DFT results

Within hybrid DFT (HSE06), monoclinic ordered BeSe₀.₃₇₅S₀.₆₂₅ (space group Cm, No. 8) is found to have a calculated lowest direct bandgap of 4.41 eV, a bandgap calculated with spin–orbit coupling (SOC) of 4.19 eV, a density ρ of 3.18 g/cm³ and an energy above the convex hull of competing phases of 19 meV/atom. Within DFT (r2SCAN), orthorhombic HfSr₂O₄ (space group Pbam, No. 55) is found to have a density ρ of 6.68 g/cm³, an energy above the convex hull of competing phases of 47 meV/atom and a cohesive energy of 6.46 eV atom⁻¹. NaHoGe2Te4 (space group R-3m) was studied in hybrid DFT (HSE06) (remark: 4f levels left out), where its calculated lowest direct bandgap equals 1.99 eV and its bandgap calculated with spin–orbit coupling (SOC) equals 1.23 eV. Within DFT (r2SCAN), orthorhombic AlFe₇B₆ (space group Pmma, No. 51) is found to have a largest atomic magnetic moment of 2.86 μ_B, a magnetization of 1.34 T, a Fermi-level spin polarization magnitude of 23 % and an energy gain of the FM state over the most stable alternative spin configuration of 6 meV per magnetic atom. triclinic AuCu₅Ge₅BO₁₈ (space group P1, No. 1) was studied in r2SCANh, where its average volume per atom equals 16.2 Å³/atom. Within DFT (r2SCAN), Cu5Sn4 (space group Pmm2) (slab: large) (remark: −0.33 eV on another face) is found to have a *CO adsorption energy ΔE from r2SCAN of -0.81 eV. Within r2SCAN+rVV10, tetragonal Zn₁₁Na₂S₁₂ (space group P4₂/nmc, No. 137) is found to have a crystal elongation from the Wulff construction of 1, a Wulff shape flatness of 1.82, a Wulff area ratio A_{hkl}/A_total for the dominant form of 52 %, a weighted surface energy of the Wulff shape of 0.57 J/m2, an E_f of a 5 nm nanoparticle of -0.896 eV atom⁻¹ and a sphericity of the Wulff shape of 0.77. Within DFT (r2SCAN), hexagonal Hf₅Ge₃ (11-22) (space group P6₃/mcm, No. 193) is found to have a WF of 3.84 eV. Within hybrid DFT (HSE06), triclinic W₂Cu₃O₈ (space group P-1, No. 2) is found to have a calculated band gap of 1.57 eV. Within DFT (r2SCAN), Ca3YO4 (space group Pm-3m) is found to have a density ρ of 4.15 g/cm³, an energy above the convex hull of competing phases of 77 meV/atom, a cohesive energy of 5.86 eV atom⁻¹ and a D(E_F) of 0.18 per eV per atom. trigonal Au₁₁PtTa₃Ti₁₇C₁₆ (0001) (space group P-3m1, No. 164) was studied in RPBE (remark: on the PtAu3 side of (0001), next to Pt), where its RPBE transition-state energy for H₂ dissociation equals 0.02 eV and its RPBE energy of H₂ fragments coadsorbed on neighboring sites equals -0.28 eV. Ti3O2N2 (space group Cmmm) was studied in DFT (r2SCAN), where its bulk modulus B_0 equals 212 GPa. monoclinic Zn₃Pd₄Ti (0 0 1) (space group P2₁/m, No. 11) was studied in PET-MAD, where its MLIP molecular adsorption energy of CO₂ (MLIP-relaxed structures) equals -0.21 eV. Within DFT (r2SCAN), rhombohedral AcGe₃ (space group R-3m, No. 166) is found to have a net magnetization of 0.00 μB/atom. trigonal AlMo₆Ti₂ (space group P-3m1, No. 164) was studied in DFT (r2SCAN), where its average volume per atom equals 15.7 Å³/atom. orthorhombic TaTi₃LaN₅ (1 0 6) (space group Pmmn, No. 59) was studied in DFT (PBEsol), where its surface energy equals 1.30 J/m2. Mg2CdZnS4 (space group Pmn21) was studied in DFT (r2SCAN), where its E_form equals -1.27 eV atom⁻¹. orthorhombic Be₄Ni₅Si₂ (space group Immm, No. 71) was studied in a learned potential, on a structure that the potential relaxed and DFT didn't, where its MLIP-relaxed volume (no DFT relaxation) equals 9.87 Å³/atom, its MLFF formation energy E_form of the MLFF-optimised structure without DFT re-optimisation equals -0.432 eV atom⁻¹ and its MLIP energy above competing phases (MLIP-relaxed structure, no DFT relaxation) equals 39 meV/atom. Within hybrid DFT (HSE06), monoclinic N₂O₄ (space group P2₁/c, No. 14) is found to have a calculated lowest direct bandgap of 4.28 eV. rhombohedral WHf₃Sc₄N₈ (space group R-3m, No. 166) was studied in DFT (PBEsol), where its bulk modulus B_0 equals 258 GPa. Within DD-r2SCANH with spin-orbit coupling, orthorhombic TiTl₂O₃ (space group Pnma, No. 62) is found to have a lowest direct band-to-band transition energy minus band gap in DD-r2SCANH of 0.04 eV. MgNiO3 (space group R-3) was studied in hybrid DFT (HSE06), where its calculated lowest direct bandgap equals 3.19 eV. tetragonal ZnCuLiGeS₄ (space group I-4, No. 82) was studied in hybrid DFT (HSE06), where its average volume per atom equals 19.5 Å³/atom. Within DFT (r2SCAN), Hf29TiO32N18 (space group Cm) is found to have a bulk modulus B_0 of 197 GPa. Within DFT (PBEsol), tetragonal AlRe₄Ta₃ (1 0 0) (space group I4/mmm, No. 139) is found to have a WF of 4.84 eV. Within DFT (PBEsol), orthorhombic Ga₄La₃Ca (0 0 1) (space group Pmmn, No. 59) (different surface termination) is found to have a WF of 2.57 eV. Within DFT (r2SCAN), hexagonal IrSb (space group P6₃/mmc, No. 194) is found to have a density ρ of 13.33 g/cm³, an energy above the convex hull of competing phases of 97 meV/atom, a cohesive energy of 5.04 eV atom⁻¹ and a D(E_F) of 0.45 per eV per atom. Within DFT-LDA, Lu14Si14O47 (space group Cm) (compare: mixture) is found to have a calculated E_g (LDA) of 2.41 eV. Within hybrid DFT (HSE06), monoclinic As₂O₃ (space group P2₁, No. 4) is found to have a calculated lowest direct bandgap of 4.43 eV. Experiment gives As2O3 (monoclinic, P21/c) a band gap of 4.0 eV. Within r2SCAN+rVV10, Zn11SnTe8Se4 (space group P1) is found to have an elastic shear modulus of 20 GPa and a Young's modulus of 53 GPa. orthorhombic PdCaSr (space group Pnma, No. 62) was studied in DFT (r2SCAN), where its net magnetization equals 0.00 μB/atom. monoclinic Al₁₀Ga₂BeZn₅O₂₄ (space group C2, No. 5) was studied in DFT (r2SCAN), where its energy above the convex hull of competing phases equals 22 meV/atom.